According to r2SCAN with a full core hole, a hydroxyl's O at interstitial H (charge +1) in amorphous In-Ga-Zn oxide (In:Ga:Zn = 3:2:1) (remark: such values missed their lab check; a learned potential made the glass; some sites include a lasting rearrangement of the glass) has a 1-sigma spread of the intensity-weighted mean energy of the O K-edge absorption over 32 sites of 0.25 eV, a mean O K-edge absorption centroid energy of the 3 O atoms bonded to 1 Ga and 1 Zn (window 528–548 eV, broadening 1 eV, energy scale calibrated to the measured peak of ZnO) of 539.28 eV, a center of gravity of the O K-edge absorption from 528 to 548 eV (mean of the 4 sites coordinated to 2 In, 1 eV broadening, energy scale calibrated to the measured ZnO peak) of 539.29 eV, a mean O K-edge absorption centroid energy of the 8 O atoms bonded to 2 In and 1 Ga (window 528–548 eV, broadening 1 eV, energy scale calibrated to the measured peak of ZnO) of 539.42 eV, a mean O K-edge absorption centroid energy of the 4 O atoms bonded to 2 In and 1 Zn (window 528–548 eV, broadening 1 eV, energy scale calibrated to the measured peak of ZnO) of 539.29 eV and a mean O K-edge absorption centroid energy of the 5 O atoms bonded to 1 In and 1 Ga (window 528–548 eV, broadening 1 eV, energy scale calibrated to the measured peak of ZnO) of 539.47 eV.